Calculated properties

formula  space group  system  method  remark  electron effective mass [m_e]
Cu2ZnSiS3Se  Cm  -  r²SCAN  -  0.21
MnTl2Br6  Fm-3m  -  GGA-PBEsol  -  0.41
Pb2Cl5F  I4mm  -  MGGAC  -  0.43
SnGeS2Se2  P21/m  -  rev-vdW-DF2  -  0.28
tetragonal TiSnO3  P4mm  -  LDA  doubtful  0.99
Ba2PdPtS12  P-1  -  r²SCAN-L  doubtful  1.36
Ga3TeSeS  Cm  sheet, 1 layer  r²SCAN+D3(BJ)  -  0.22
Mg2Zn3SSe4  Imm2  -  GGA-PBEsol  -  0.14
Bi3Ca3As2PSe2S  P1  -  mTASK  -  1.30
Zn3Mg2S4Se  Imm2  -  GGA-PBEsol  -  0.18
Mg4K2Cs2SbAs3  I4mm  -  LDA  -  0.12
spinel ZnGa2O4  Fd-3m  -  GGA-PBEsol  -  0.23
HfSiO4  I4_1md  -  GGA-PBEsol  doubtful: two programs disagree under PBEsol  1.30
AuLaS2  Pmma  -  r²SCAN  doubtful: the gap is so narrow that the bands may be inverted  0.50
Mo3W2Se10  Cm  -  rVV10  doubtful  0.63
CdPbBr2I2  C2/m  isolated sheet, 1 layer  r²SCAN+D3(BJ)  -  0.73